Calculated properties

| formula | case | theory | remark | hydrostatic strain-induced shift in formation energy for charge state q = -1 at ΔV/V = +1.5%, with EF at the valence band maximum [meV] | strain-induced change in formation energy of the defect in charge state -1 with the Fermi level at the valence band maximum, most favourable orientation, (001) biaxial strain of +2% [meV] | formation energy at -1% strain under [110] uniaxial stress relative to the unstrained crystal, charge state -1, energetically most favourable orientation, Fermi level at the valence band maximum [meV] | formation energy at +1% strain under [110] uniaxial stress relative to the unstrained crystal, charge state -1, energetically most favourable orientation, Fermi level at the valence band maximum [meV] |
|---|---|---|---|---|---|---|---|
| GaAs | W_{Ga}, ground-state configuration in each charge state | DFT-HSE06 | a charge isn't stable at this strain | -18 | -172 | -54 | -42 |